First-principles data

| crystal | symmetry | system | functional | remark | result |
|---|---|---|---|---|---|
| monoclinic ordered Ga<sub>0.125</sub>Al<sub>0.875</sub>N | Cm, No. 8 | Br on the N site, ordered alloy, Wyckoff 4b, NN: 3 Al + 1 Ga, d<sub>avg</sub> = 1.90 Å | DD-RSH-CAM | - | shortest Br–Al bond length, q = +2 2.34 angstrom; Br off-site displacement, q = +2 0.11 angstrom; shortest Br–Al bond length, q = +1 2.34 angstrom; Br off-site displacement, q = +1 0.14 angstrom; shortest Br–Al bond length, q = 0 2.34 angstrom; Br off-site displacement, q = 0 0.18 angstrom |
| monoclinic ordered Sc<sub>0.125</sub>Al<sub>0.875</sub>N | Cm, No. 8 | Br on the N site, alloy with ordered site occupancy, 2a crystallographic site with 4 adjacent aluminum atoms, 1.94 Å away on average | DFT-HSE06 | - | shortest Br–Al bond length, q = +2 2.40 angstrom; Br off-site displacement, q = +2 0.11 angstrom; shortest Br–Al bond length, q = 0 2.32 angstrom; Br off-site displacement, q = 0 0.66 angstrom; shortest Br–Al bond length, q = -1 2.28 angstrom; Br off-site displacement, q = -1 0.73 angstrom |
| rhombohedral perovskite lanthanum aluminum oxide | - | Br on the O site | DD-RSH-CAM | this charge state isn't settled | shortest Br–Al bond length, q = +1 2.29 angstrom; Br off-site displacement, q = +1 0.13 angstrom; shortest Br–Al bond length, q = -1 2.26 angstrom; Br off-site displacement, q = -1 0.18 angstrom |